Simulation summary

- orthorhombic HfO2 (Pca2_1, No. 29), scandium-for-hafnium substitution (Sc_Hf): r2SCAN with HSE06 band edges + a polaron self-interaction correction (remark: less sure for a partly filled d or f shell; a charge may not be stable; the host's gap may be too narrow; this method missed its lab check) (+/0) thermodynamic transition level above the valence band edge 0.74 eV, (+/0) thermodynamic transition level below the conduction band edge 5.34 eV, (0/−) thermodynamic transition level above the valence band edge 0.89 eV, (0/−) thermodynamic transition level below the conduction band edge 5.19 eV
- alpha-Si3N4 (P31c), B on N's site, on the 2a site with 3 Si neighbours at a mean 1.73 Å: DD-RSH-CAM (remark: the carriers may be the host's own; a charge may not be stable) (2+/+) thermodynamic transition level above the valence band edge 0.57 eV, (2+/+) thermodynamic transition level below the conduction band edge 6.68 eV
- 4H-SiC (P63mc), interstitial Au, in its lowest form at each charge: HSE (remark: not checked against measurements) (2+/+) thermodynamic transition level above the valence band edge 0.55 eV, pressure coefficient of ε(+2/+1) − E_V 3 meV/GPa, pressure dependence of the (+2/+1) level depth below E_C, d(E_C − E_T)/dP 0 meV/GPa